First-principles data

With PET-MAD-S 1.6 (machine-learned potential), we obtain for monoclinic Mg$_2$CdSc$_6$In$_3$ (space group C2/m) a V/N of 22.3 A^3/atom. With DFT (r2SCAN), we obtain for cubic Ca$_6$SnO$_8$ (space group Fm$\bar{3}$m) (at 3 GPa) a V/N of 14.1 A^3/atom.